Compound & Case & Theory & Remark & Result \\
\hline
Ge_Ni in NiAl(100) (Al-terminated, site depth 1.4 Å) & - & BEEF-vdW on rescaled rev-vdW-DF2 geometries & the same calculation in rev-vdW-DF2 missed its lab check on pure metals; the clean slab may be magnetic; metastable, as the impurity lies over 1 eV lower away from the site & formation energy of substitutional Ge on the Ni site, referenced to solid Ge and ferromagnetic solid Ni 2.27 eV \\
single Zn impurity on a subsurface Ni site 4.0 Å deep in ferromagnetic Ni(111) & - & BEEF-vdW on rescaled rev-vdW-DF2 geometries & the same calculation in rev-vdW-DF2 missed its lab check on pure metals & formation energy of substitutional Zn on the Ni site, referenced to solid Zn and ferromagnetic solid Ni -0.38 eV \\
Br substituting for one Rh atom in the first layer of the Rh(111) surface & Br relaxes off the site & rev-vdW-DF2 & this method missed its lab check on pure metals; metastable, as the impurity lies lower away from the site & substitution energy of Br for Rh (Br referenced to gas-phase HBr minus ½ H$_{2}$, Rh to solid Rh) -0.37 eV; E$_{seg}$ (vs. equivalent site 4.3 Å deep, negative when this site is preferred) -3.47 eV \\
substitutional Hf at the Ir site 4.4 Å below the Al/Ir-terminated IrAl(110) surface & - & rev-vdW-DF2 & this method missed its lab check on pure metals & substitutional formation energy E$_{form}$ (Hf supplied by solid hafnium, Ir removed to solid iridium) 1.98 eV \\